Compound; Symmetry; Method; Net moment [μB/atom]
TiTaVRh; P4mm; r²SCAN; 0.00
Ca2PuTiN4; P2/m; r²SCAN; 0.50